| Crystal | Space group | Theory | Result |
|---|---|---|---|
| Ni3SiH | Pm-3m | r²SCAN | formation energy per atom -0.30 eV atom⁻¹ |
| Si3O4BrCl3 | C2 | r²SCAN | ρ_calc 1.94 g/cm³; signed distance to the hull of all other phases (positive above) 21 meV atom⁻¹; cohesive energy 5.00 eV atom⁻¹ |
| ZnIn2Te4 | I-4 | optB88-vdW | volume 34.4 Å^3/atom |
| triclinic Nb(BO3)(TeO3) | P-1 | HSE | formation energy per atom -2.05 eV atom⁻¹ |